DFT results

With r2SCAN with HSE06 band edges, we obtain for the K_Ba defect in BaSrO2 (R-3m, #166) (remark: further charges may be stable) a ZPL (e⁻ capture at q = 0) of 3.35 eV.
Calculations on a Sc_Ga-As_N pair in GaN with DFT-HSE06 yield a (2+/+) defect level above the top of the valence band of 0.04 eV, a (2+/+) defect level below the bottom of the conduction band of 3.16 eV, a (+/0) defect level above the top of the valence band of 0.50 eV and a (+/0) defect level below the bottom of the conduction band of 2.69 eV.
Calculations on the N_O defect in Ca3WO6 (R-3, #148) (18f lattice site located at 0.03, 0.18, 0.9) with r2SCAN with HSE06 band edges yield a number of unpaired spins in charge state +3 of 0.00, a number of unpaired spins in charge state +2 of 1, a number of unpaired spins in charge state +1 of 0.00, a number of unpaired spins in charge state 0 of 1 and a number of unpaired spins in charge state -1 of 0.00.
Calculations on an O_F-O_F pair in CaF2 (Fm-3m, #225) with DFT-r2SCAN yield a binding energy for O_F^0 + O_F^0 ⇌ (O_F–O_F)^0 (> 0 is attractive) of 1.49 eV and a binding energy for O_F^- + O_F^- ⇌ (O_F–O_F)^2- (> 0 is attractive) of -0.67 eV.
With DFT-r2SCAN, we obtain for a (011)-oriented surface of Y2IrO6 (P21/c, #14) (O termination above Y, O and O, from the bulk band edges) an ionization potential (IP) of 5.3 eV.
With DFT-HSE06, we obtain for the (001) surface of MgCdSe2 (P-4m2) (ending in half a plane of Cd over Se, from the bulk band edges) an ionization potential (IP) of 6.4 eV.
With DFT-HSE06, we obtain for a random alloy of CuAl0.9Sc0.1O2 (R-3m) a bandgap calculated with spin–orbit coupling (SOC) of 3.51 eV, a calculated direct gap E_g^dir of 3.80 eV and a calculated band gap bowing parameter of 0.64 eV.
Calculations on Al at infinite dilution in hexagonal Sb2Te with r2SCAN+rVV10 (remark: it replaces Sb; with a chemical potential of 0.0 eV for the replaced atom) yield a dissolution energy from the elemental solute of -0.59 eV.